DFT (r2SCAN) gives triclinic AlCsAs$_{2}$Se$_{5}$ (P1, No. 1) a net spin moment of 0.0 μB per atom.
hybrid DFT (HSE06) gives K27Li5Si32 (P1) a net spin moment of 0.0 μB per atom.
DFT (r2SCAN) predicts that RuIr2 (P63/mmc) has a net spin moment of 0.0 μB per atom.
DFT (r2SCAN) predicts that Rb2WSiN4 (F-43m) has a net spin moment of 0.0 μB per atom.